First-principles data

[PBE] Sr2NbTiO6 [P4/mmm, tetragonal] (remark: doubtful: it includes the strain energy of another functional's geometry): formation energy from the elements = -3.0 eV atom⁻¹
[r2SCAN] Ga4AlSbAs4 [R3m] (remark: doubtful: it includes the strain energy of another functional's geometry): formation energy from the elements = -0.4 eV atom⁻¹
[LDA] TaMo2 [I4/mmm, tetragonal]: formation energy from the elements = -0.2 eV atom⁻¹
[r2SCAN] Nb2Cd3Bi4 [P-43m, cubic]: formation energy from the elements = 0.4 eV atom⁻¹
[r2SCAN] ordered HgS0.6Se0.4 [I-4m2, tetragonal]: formation energy from the elements = -0.2 eV atom⁻¹
[MACE-MPA-0 (machine-learned potential)] Nb3CN2 [R32]: formation energy from the elements = -0.7 eV atom⁻¹
[LAK] Ni3SO6 [R3, rhombohedral] (remark: doubtful: it includes the strain energy of another functional's geometry): formation energy from the elements = -1.2 eV atom⁻¹
[PBEsol] ordered In0.75Ga0.25Sb [Cm, monoclinic]: formation energy from the elements = -0.1 eV atom⁻¹
[PBE+D3(BJ)] AgAlSi2N4 [I-4]: formation energy from the elements = -1.0 eV atom⁻¹
[PET-OMAD-S (machine-learned potential)] W2VGe2Si4 [C2/m, monoclinic]: formation energy from the elements = -0.3 eV atom⁻¹
[PBE] ordered PdGe0.5Si0.5 [P21/m, monoclinic] (remark: doubtful: it includes the strain energy of another functional's geometry): formation energy from the elements = -0.5 eV atom⁻¹
[r2SCAN] ordered Al0.5In0.5AuSb2 [P222, orthorhombic]: formation energy from the elements = 0.1 eV atom⁻¹
[PBE] Zr3TiFe8 [R3m]: formation energy from the elements = -0.3 eV atom⁻¹
[WC] ordered InP0.375As0.625 [Amm2, orthorhombic], Amm2-ordered, unlike-pair fraction 42% (remark: doubtful: it includes the strain energy of another functional's geometry): formation energy from the elements = -0.2 eV atom⁻¹
[PBEsol] half-Heusler ScPtSb [F-43m]: formation energy from the elements = -1.2 eV atom⁻¹
[PBE] Nb2CTi [R-3m, rhombohedral]: formation energy from the elements = -0.3 eV atom⁻¹